Computed values

compound & space group & system & theory & result \\
\hline
Zr7C2N5 & #12 & neutral interstitial hydrogen, 42-atom cell & HSE06 & density of states within about 0.4 eV of the Fermi energy 0.241 states/eV per atom \\
K3HfTa2O9 & #164 & tungsten-for-tantalum substitution, 1 in 6 & HSE06 & density of states within about 0.4 eV of the Fermi energy 0.319 states/eV per atom \\
SrRu2SiP & I4mm & neutral Sr vacancy, 25-atom cell & PBEsol & density of states within about 0.4 eV of the Fermi energy 0.479 states/eV per atom \\
Mo2V2Se7Te & Cm & - & rVV10 & density of states within about 0.4 eV of the Fermi energy 0.265 states/eV per atom; near-EF spin polarization -24.11 %; largest atomic spin magnetic moment 0.928 μ_B \\
VCo2Si3 & #160 & - & LDA & density of states within about 0.4 eV of the Fermi energy 0.492 states/eV per atom \\
Lu2Au2Sn & P42/mnm & - & r2SCAN & density of states within about 0.4 eV of the Fermi energy 0.362 states/eV per atom \\
AgSn2TeSe3 & #166 & neutral tin-on-tellurium antisite, 28-atom cell & PBEsol & density of states within about 0.4 eV of the Fermi energy 0.347 states/eV per atom \\
La2AuGe & #11 & neutral lanthanum-on-gold antisite, 32-atom cell & r2SCAN & density of states within about 0.4 eV of the Fermi energy 0.839 states/eV per atom \\